Formula  Space group  System  Theory  Remark  Result
Hf<sub>4</sub>Ta<sub>3</sub>MoGe<sub>4</sub>  Pm  -  BEEF-vdW  -  E<sub>form</sub> -0.55 eV atom⁻¹
Ag<sub>3</sub>I<sub>2</sub>ClBr<sub>6</sub>  C2/m  -  PBEsol+D3  doubtful: it includes the strain energy of another functional's geometry  energy relative to the composition-weighted average of AgIBr<sub>2</sub> and AgClBr<sub>2</sub> in their C2/m forms 5.925 meV per atom
UTl3  Pm-3m  Y substituting for U, 1 in 8  PBEsol  -  cell parameter a 4.657 Å; average nearest-neighbor distance at the 12-coordinate dopant site 3.301 Å; ΔV<sub>atom</sub>/V<sub>atom</sub> 0.117 %
CsGdTe<sub>4</sub>  P4/nbm  (100) surface plane, film 13.5 angstroms in thickness  HISS  -  maximum local spin moment 7.098 μB